Computed values

HSEsol+SOC predicts that cubic Cu2 Mo1 (space group No. 227) has a computed band gap of 0.0 eV.